Computed values

Formula, Symmetry, System, Method, Remark, Result
NiCu intermetallic, "P-6m2, No. 187", "biaxial ε_∥ = -3%, (0001) plane", GGA-PBEsol, doubtful, cell volume per atom 10.4 Å^3/atom
Zn4SeTe3, "I-42m, No. 121", -, PET-MAD-S 1.6 (machine-learned potential), -, lowest optical-branch frequency at the BZ center (negative for an imaginary mode) 63.49 cm-1
Ge5SiC2, "R3m, No. 160", "biaxial ε_∥ = -1%, (0001) plane", PET-MAD-S 1.6 (machine-learned potential), -, cell volume per atom 16.4 Å^3/atom
SnAlGe2 (tin aluminum germanide), "Pmm2, No. 25", -, GGA-PBE, -, density of states within about 0.2 eV of the Fermi energy 0.391 states/eV per atom; mean Fermi speed 9.579 10⁵ m/s